Calculated properties

We ran r²SCAN+rVV10 on LaMnSbO (P4/nmm, #129) and found that its net magnetization is 0.0 μ_B/atom. When Be₄Co₃S₇ (R3m, #160) is calculated with r2SCAN, the net magnetization is 0.0 μ_B/atom. When Cu₂Ni₇O₉ (I4/mmm, #139) is calculated with r2SCAN, the net magnetization is 0.0 μ_B/atom. We ran r²SCAN+rVV10 on KBa₂SbO (P4/mmm, #123) and found that its net magnetization is 0.0 μ_B/atom. When YMnAsO (P4/nmm, #129) is calculated with r²SCAN+rVV10, the net magnetization is 0.0 μ_B/atom. We ran r2SCAN on Ba₃SiO₅ (tribarium silicate) (I4/mcm, #140) and found that its net magnetization is 0.0 μ_B/atom. When Y₂Mn₂GaSi (P4mm, #99) is calculated with r2SCAN, the net magnetization is 0.0 μ_B/atom. We ran r2SCAN on Cr₄O (C222, #21) and found that its net magnetization is 0.0 μ_B/atom.